Computed values

Crystal & Case & Functional & Remark & Surface stress along the 4.95 Å cell edge (tensile positive) [N/m] & Surface stress f$_⊥$ (perpendicular to the 4.95 Å cell edge, positive for tension) [N/m] & Absolute value of the shear surface stress τ$_{xy}$ with x parallel to the 4.95 Å lattice vector [N/m] \\
\hline
slab model of the orthorhombic Pbcn Hf$_{0.5}$Zr$_{0.5}$O$_2$ (011) surface (free-standing, 3 cation layers) & hkl relative to a 4.9 Å × 5.7 Å × 5.2 Å cell, alternating Hf and Zr cation planes, unpassivated & r2SCAN+rVV10 & not checked against measurements; it may have no barrier to the lower form; only metastable & 0.19 & -0.07 & 0.22 \\